First-principles data

Formula, Space group, System, Functional, Result
Pb₃S₂Se, C2/m, -, PBEsol, formation energy per atom -0.6 eV atom⁻¹
zinc-blende aluminum phosphide, F-43m, "Se on the P site, 1 out of 16", PBE, "unit cell dimension a 5.512 Å; doped-site bond distance d_avg, averaged over the 4 nearest neighbours 2.558 Å; change in cell volume per atom 0.386 %"